Computed values

formula	space group	case	theory	remark	result
Si1 Ti5(100) slab	Cmmm, orthorhombic	9.8 Å slab	HSE	-	N(E) within ~0.2 eV of E_F 0.832 states/eV per atom
Hf2TaC2N	P3m1	(11-20) surface, 6.4 Å film	HSE	-	N(E) within ~0.2 eV of E_F 0.330 states/eV per atom
Al3 Co1 Sn2 Y3(10-10) slab	P-62m, hexagonal	6.2 Å slab	r²SCAN+rVV10	doubtful	N(E) within ~0.2 eV of E_F 0.666 states/eV per atom
CrP	I41md	-	r²SCAN	-	N(E) within ~0.2 eV of E_F 0.873 states/eV per atom; mean Fermi speed 2.507 10⁵ m/s
ordered Hf0.75Zr0.25C(110) slab	P4/mmm, tetragonal	9.2 Å slab	r²SCAN+rVV10+SOC	-	N(E) within ~0.2 eV of E_F 0.141 states/eV per atom
Ag2 Au5 Cu1(100) slab	I4/mmm, tetragonal	10.0 Å slab	BEEF-vdW	doubtful	N(E) within ~0.2 eV of E_F 0.287 states/eV per atom
Ba2 Bi2 In2 P1(010) slab	C2/m, monoclinic	4.3 Å slab	HISS	-	N(E) within ~0.2 eV of E_F 0.516 states/eV per atom
Al1 Co1 Ti2(11-20) slab	R3m, rhombohedral	7.1 Å slab	GGA-PBEsol	-	N(E) within ~0.2 eV of E_F 1.085 states/eV per atom; degree of spin polarisation around E_F 0.72 %; highest spin moment of any atom 0.613 μ_B